Computed values

- ZnBe2Te3 (I-4m2): r²SCAN+rVV10 V/N 24.3 Å³/atom
- Mo2MnIr9 (R-3m), double counting: fixed, bands: r2scan, kelvin: 600: r²SCAN+DMFT at 600 K with a fixed double counting, paramagnetic band gap of the paramagnetic state from DMFT 0.0 eV, DMFT local moment m_loc on long timescales 2.38 Bohr magnetons, DMFT instantaneous local magnetic moment 2.93 Bohr magnetons
- Mg3SbN (Pm-3m): r²SCAN+rVV10 net spin moment 0.00 μ_B/atom
- K2HgSnTe4 (I-42m), (211) surface: r²SCAN+rVV10 surface formation energy 0.37 J/m^2
- Ru2O2(SO4) (P21/c): r²SCAN+U net spin moment 0.00 μ_B/atom
- HP-Bi2O3: optB86b-vdW calculated E_gap 1.57 eV; vs observed: Bi2O3 (phase not stated): band gap 2.8 eV (n-type electrode)
- Y4FeAs4O (P21/m): r²SCAN+rVV10 mass per unit volume 5.54 g/cm^3, signed distance to the hull of all other phases (positive above) 82 meV per atom, cohesive energy (E_coh) 5.55 eV/atom, DOS(EF) 0.15 per eV per atom
- CaCoN (P42/mmc): r2SCAN meta-GGA maximum atomic magnetic moment μ_max 1.40 Bohr magnetons, net magnetization 0.00 T, energy change from FM to the most stable non-FM ordering -240.9 meV per magnetic atom
- Ni2WO5 (P-1): r²SCAN+U V/N 10.5 Å³/atom
- Cu4O2(SeO4)F2 (C2): r²SCAN+U V/N 13.3 Å³/atom
- Mg2CoSe3 (P-3m1): r²SCAN+rVV10 mass per unit volume 5.10 g/cm^3, signed distance to the hull of all other phases (positive above) 34 meV per atom, cohesive energy (E_coh) 3.84 eV/atom, DOS(EF) 0.15 per eV per atom
- Sr3O2 (P-1): r2SCAN meta-GGA (remark: the magnetic order is undecided) maximum atomic magnetic moment μ_max 0.09 Bohr magnetons, net magnetization 0.00 T, unsigned degree of spin polarisation at EF 28 %
- CsBiMoSe5 (P1): r2SCAN meta-GGA E_f -0.70 eV/atom
- Co2MnSi (Cmcm): r2SCAN meta-GGA net spin moment 1.25 μ_B/atom; vs observed: Co2MnSi (L2_1, Fm-3m): saturation moment per atom 1.2 μB
- AgV2O5 (Pmmn): r²SCAN+U maximum atomic magnetic moment μ_max 0.40 Bohr magnetons, net magnetization 0.00 T, energy change from FM to the most stable non-FM ordering -5 meV per magnetic atom
- CoAlO3 (R-3): r²SCAN+U E_f -2.26 eV/atom
- Pd5C3Bi (Cm): r2SCAN meta-GGA mass per unit volume 10.07 g/cm^3, signed distance to the hull of all other phases (positive above) 39 meV per atom, cohesive energy (E_coh) 5.16 eV/atom, DOS(EF) 0.32 per eV per atom
- MnO (I-4m2): HSE06 hybrid DFT calculated E_gap 1.77 eV; vs observed: MnO (Fm-3m): band gap 3.7 eV
- Cd2BeTe3 (Cmc21): r²SCAN+rVV10 E_f -0.48 eV/atom
- CdTe: HSE06 hybrid DFT calculated E_gap 1.57 eV; vs observed: band gap 1.5 eV (bulk)
- V3Mn6C (I4/mmm): r2SCAN meta-GGA maximum atomic magnetic moment μ_max 3.26 Bohr magnetons, net magnetization 0.00 T, unsigned degree of spin polarisation at EF 0.00 %
- SrMnGeO5 (C2/c): r²SCAN+U net spin moment 0.00 μ_B/atom
- VSiF7 (C2/c): r²SCAN+U+rVV10 V/N 12.1 Å³/atom
- NiBTe3 (P-3): r²SCAN+rVV10 V/N 22.4 Å³/atom
- HgBeSe2 (R3m): r²SCAN+rVV10 net spin moment 0.00 μ_B/atom
- (100) ordered Cs0.75Li0.25Ge surface (Pnma): r2SCAN meta-GGA (remark: perhaps lowered by a distortion) surface formation energy 0.30 J/m^2
- NiIn2O5 (P-1): r²SCAN+U (remark: the magnetic order is undecided) maximum atomic magnetic moment μ_max 1.16 Bohr magnetons, net magnetization 0.12 T, energy change from FM to the most stable non-FM ordering 1 meV per magnetic atom
- Ag2SiO5 (P2): r2SCAN meta-GGA (remark: the magnetic order is undecided) maximum atomic magnetic moment μ_max 0.57 Bohr magnetons, net magnetization 0.02 T, unsigned degree of spin polarisation at EF 10 %
- Ni2Ir2S5 (R-3m): r²SCAN+rVV10 mass per unit volume 7.58 g/cm^3, signed distance to the hull of all other phases (positive above) 38 meV per atom, cohesive energy (E_coh) 4.96 eV/atom, DOS(EF) 0.51 per eV per atom
- Cu3Zn2O5 (I4/mmm): r2SCAN meta-GGA mass per unit volume 6.70 g/cm^3, signed distance to the hull of all other phases (positive above) 160 meV per atom, cohesive energy (E_coh) 3.84 eV/atom, DOS(EF) 0.20 per eV per atom
- GaMo3O6 (C2/m): r2SCAN meta-GGA E_f -1.77 eV/atom
- MoMnC (Fdd2), double counting: fixed, bands: r2scan, kelvin: 600: r²SCAN+DMFT at 600 K with a fixed double counting proportion of states on the magnetic ions at the poorer edge of the DMFT band gap, defined as 0 if the gap is absent or set by a broad band 0.00 %